First-principles data

Formula & Symmetry & Case & Theory & Result & measured \\
\hline
Zr2Sb & I4/mmm & - & r2SCAN & formation energy -0.7 eV/atom & - \\
La3Al2B3O12 & #230 & (100) facet & r2SCAN & surface energy 0.1 J/m2 & - \\
Li2BaSiS4 & I-42m & - & an estimate of Ce³⁺'s light (r2SCAN+U ΔSCF and a learned potential's force constants) & estimated Stokes shift of Ce³⁺ 0.10 eV; estimated width of each of Ce³⁺'s two emission bands at 300 K 122 meV & - \\
platinum (Pt) & - & - & r2SCAN & density 21.18 g/cm³; cohesive energy 5.68 eV/atom; states at Fermi level 1.916 per eV per atom & density 21.4 g/cm³ (at STP), cohesive energy 564 kJ/mol (fcc, 0 K) \\
LiBi3SiO7 & #173 & - & HSE06 & calculated band gap 4.3 eV & - \\
FeAuSe2 & Pna21 & - & r2SCAN & calculated band gap 0.7 eV & - \\
LiSiSe2 & #2 & - & r2SCANh & magnetic moment 0.0 μB/atom & - \\
Y2VO4(PO4) & #119 & - & r2SCAN & shear modulus 57 GPa; Young's modulus 150 GPa & - \\